According to the study of doping limits (r2SCAN+rVV10, against HSE06's band edges), Sr₂NBr (R-3m, #166) has an E_CBM − E_pin for n-type doping of -0.49 eV, a VBM-referenced Fermi energy at the hole-doping limit of 0.74 eV and a larger of the doping-limit offsets E_C − E_lim(n) and E_lim(p) − E_V of 0.74 eV.
According to r2SCAN meta-GGA, the (112) facet of Cu₅Zn₄Te₃O₁₈ (C2/c, #15) has an E_surf of 0.98 J/m2.
At the r2SCANh level, Y7V8MoO32 (C2) (remark: the magnetic order is undecided) shows a largest site-resolved magnetic moment of 1.10 Bohr magnetons and a μ_0M_s of 0.02 T.
According to r2SCAN meta-GGA, U₂Co₃Si (P6₃/mmc, #194) has a K_0 of 185 GPa.
According to the study of a defect (r2SCAN, against HSE06's band edges), an interstitial Na atom in ordered MgSe₀.₅S₀.₅ (P-4m2, #115) has a defect formation energy E_f (E_F at midgap, most favorable chemical potentials) of 0.03 eV and an interstitial formation energy at mid-gap (elemental reference) of -0.48 eV.
At the r2SCAN meta-GGA level, the (114) facet of ordered InSb₀.₅As₀.₅ (P-4m2, #115) shows an ionisation energy of 4.90 eV.
At the QSGW level, osarsite (OsAsS) (P2₁/c, #14) shows an E_g^dir (QSGW) of 2.03 eV.
According to r2SCAN meta-GGA, chalcopyrite AgGaS₂ has a magnetization M of 0.00 μB per atom.
According to r2SCAN meta-GGA, PdGa₂₄B₇N₃₂ (P1, #1) has a ρ of 5.81 g/cc, a ΔE vs. competing phases of 266 meV atom⁻¹ and a cohesive energy of the solid of 4.73 eV atom⁻¹.
According to r2SCAN+U, SrCo₂V₂O₈ (I4₁/acd, #142) has a largest site-resolved magnetic moment of 2.58 Bohr magnetons, a μ_0M_s of 0.00 T and a ferromagnetic stabilization energy relative to the lowest competing magnetic order of -14 meV per magnetic atom.
At the r2SCAN+rVV10 level, Sb₂OF₈ (P2/c, #13) shows a K_0 of 19 GPa.
According to r2SCAN meta-GGA, ScPd₅Se (P4/mmm, #123) has a ρ of 9.46 g/cc, a ΔE vs. competing phases of 29 meV atom⁻¹, a cohesive energy of the solid of 4.48 eV atom⁻¹ and a N(E_F) of 0.52 per eV per atom.